Computed values

## zinc-blende CSi, iridium dopant on a silicon site, 3C polytype, charge 0, spin 1/2, about Cs symmetry, nucleus: C with 4 Si at 1.88 to 1.89 Å, 4.77 Å from the atom with the most spin, mean of 2 alike, the 3rd highest in isotropic coupling's size of 4 such
r2SCAN on HSE06 geometries results
remark: probably depends on the cell's size; in a test radical the isotropic part was over 25% off the all-electron value
isotropic HFCC for ¹³C: 12.5 MHz
dipolar ¹³C hyperfine coupling constant T (A∥ = a_iso + 2T): 0.59 MHz